Computed values

r²SCAN run on trigonal HfSiC2 (P3m1, #156), carbon-site phosphorus (next to 1 Hf and 3 Si), substituted fraction x = 1/18 finished: substitution energy E_sub = -0.74 eV